(110) face of rutile SnO2 without adsorbates, reaction Sn* + 4 iPrOH(g) → Sn vacancy holding 4 H + Sn(OiPr)4(g) at a top Sn atom (originally bonded to 5 O), A = 1.29 nm² per surface cell by ωB97M-V//r²SCAN+rVV10 (remark: r2SCAN+rVV10 missed its lab check on which materials etch; sensitive to the slab's thickness) -> overall reaction energy per removed atom -0.63 eV
fluorinated monoclinic ZrO2(-111), with 18.0 F per nm², reaction Zr* + 4 F* + 4 HI(g) → Zr vacancy + ZrI4(g) + 4 HF(g) at a top Zr atom (originally bonded to 6 F; already out on the surface, 6.4 Å from its lattice site), in a rebuilt form of the surface, 1.33 nm² cell by ωB97M-V//r²SCAN+rVV10 (remark: r2SCAN+rVV10 missed its lab check on which materials etch; the surface has many rebuilt forms, and lower ones may exist; the surface is metastable, as it has a lower form) -> overall reaction energy per removed atom 3.92 eV
amorphous ZrF4, reaction Zr* + 4 F* + HI(g) → Zr vacancy + ZrF3I(g) + HF(g) at a top Zr atom (originally bonded to 6 F), 1.39 nm² cell by RPBE//r²SCAN+rVV10 (remark: r2SCAN+rVV10 missed its lab check on which materials etch; one site of one small amorphous model) -> overall reaction energy per removed atom 1.69 eV
(01-12) GaF3 at the fivefold site, reaction Ga* + 3 F* + 3 C2H6(g) → Ga vacancy + Ga(C2H5)3(g) + 3 HF(g) at a top Ga atom (originally bonded to 5 F), A = 2.01 nm² per surface cell by rev-vdW-DF2//r²SCAN+rVV10 (remark: r2SCAN+rVV10 missed its lab check on which materials etch) -> overall reaction energy per removed atom 6.72 eV
HfF4(100) with one added HfF4 unit, reaction Hf* + 4 F* + 2 Ga(NMe2)3(g) → HfF2(NMe2)2(g) + 2 GaF(NMe2)2(g) at the added Hf atom (originally bonded to 6 F), 1.52 nm² cell by HSE06-D3(BJ)//r²SCAN+rVV10 (remark: r2SCAN+rVV10 missed its lab check on which materials etch) -> overall reaction energy per removed atom 2.46 eV
bulk AlF3 [R-3c], etch reaction AlF3(s) + 2 Htfac(g) → AlF(tfac)2(g) + 2 HF(g) (tfac = trifluoroacetylacetonate) by rev-vdW-DF2//r²SCAN+rVV10 (remark: only r2SCAN+rVV10 has a lab check's verdict) -> overall reaction energy per removed atom 2.01 eV
(100) ScF3 at the fivefold site, reaction Sc* + 3 F* + CH3CN(g) → Sc vacancy + ScF3(CH3CN)(g) at a top Sc atom (originally bonded to 5 F), A = 1.62 nm² per surface cell by ωB97M-V//r²SCAN+rVV10 (remark: not checked against measurements; includes a rearrangement of the surface; the vacancy's form may be peculiar to r2SCAN+rVV10) -> overall reaction energy per removed atom 4.19 eV